According to GGA-PBE, GdScSi2 in Pmmn, no. 59 has an E_f of -0.8 eV/atom.